{"formula": "CF₃COOH/Rh(111), clean surface", "case": "intact molecule, surface coverage 1.01 nm^-2", "xc": "r2SCAN+rVV10", "min. d(O–Rh), adsorbate O to surface Rh [Å]": 2.05, "min. d(C–Rh), adsorbate C to surface Rh [Å]": 2.06, "largest change in C-O bond length on adsorption [Å]": 0.149, "largest change in C-F bond length on adsorption [Å]": 0.014, "largest change in C–C bond distance upon adsorption [Å]": -0.007}